PBEsol run on tetragonal CsOs2O6 (space group I41/amd), neutral cesium vacancy defect (Vac_Cs), 36-atom simulation cell finished: average outward relaxation of the first-neighbor shell around the defect = 0.055 Å, maximum atomic displacement in the host lattice = 0.159 Å
r²SCAN run on cubic Ti3AlN4 (space group P-43m), neutral aluminum vacancy defect (Vac_Al), 32-atom simulation cell finished: average outward relaxation of the first-neighbor shell around the defect = 0.304 Å, maximum atomic displacement in the host lattice = 0.304 Å
PBE+D3(BJ) run on BiSb3SeTe5 (space group Cm), neutral Sb vacancy (site 2 of 3), 30-atom cell finished: average outward relaxation of the first-neighbor shell around the defect = -0.022 Å, maximum atomic displacement in the host lattice = 0.150 Å
PBEsol run on Cd3HgSe4 (space group P-43m), neutral Cd-on-Hg antisite, 32-atom cell finished: average outward relaxation of the first-neighbor shell around the defect = -0.019 Å, maximum atomic displacement in the host lattice = 0.019 Å
PBEsol run on Cd2AsP3 (space group C2), neutral As-on-Cd antisite, 24-atom cell finished: average outward relaxation of the first-neighbor shell around the defect = -0.010 Å, maximum atomic displacement in the host lattice = 0.234 Å
LDA run on orthorhombic Ti4CN3 (space group Pmmm), neutral antisite carbon on the nitrogen sublattice (C_N) (site 1 of 2), 32-atom simulation cell finished: average outward relaxation of the first-neighbor shell around the defect = -0.009 Å, maximum atomic displacement in the host lattice = 0.020 Å
LDA run on trigonal CdHgSeTe (space group P3m1), neutral selenium vacancy defect (Vac_Se), 36-atom simulation cell finished: average outward relaxation of the first-neighbor shell around the defect = -0.309 Å, maximum atomic displacement in the host lattice = 0.848 Å
PBEsol run on rhombohedral Al5P2As3 (space group R3m), neutral phosphorus vacancy defect (Vac_P) (site 2 of 2), 40-atom simulation cell finished: average outward relaxation of the first-neighbor shell around the defect = -0.184 Å, maximum atomic displacement in the host lattice = 0.538 Å
PBEsol run on rhombohedral Al2PAs (space group R3m), neutral phosphorus vacancy defect (Vac_P), -1% equibiaxial strain in (0001) ∥ cubic {111}, supercell size: 28 atoms finished: average outward relaxation of the first-neighbor shell around the defect = -0.227 Å, maximum atomic displacement in the host lattice = 0.580 Å
r²SCAN run on NaBiTi2O6 (space group R3), neutral Bi-on-Ti antisite (6-fold site), 40-atom cell finished: average outward relaxation of the first-neighbor shell around the defect = 0.186 Å, maximum atomic displacement in the host lattice = 0.363 Å
PBEsol run on orthorhombic Ba2SrTi3O9 (space group Amm2), neutral oxygen vacancy defect (Vac_O) (site 1 of 6), 30-atom simulation cell finished: average outward relaxation of the first-neighbor shell around the defect = 0.170 Å, maximum atomic displacement in the host lattice = 0.245 Å
PBEsol run on rhombohedral Sn4S7Te (space group R3m), neutral antisite sulfur on the tin sublattice (S_Sn) (next to 5 S and 1 Te), 24-atom simulation cell finished: average outward relaxation of the first-neighbor shell around the defect = -0.047 Å, maximum atomic displacement in the host lattice = 0.302 Å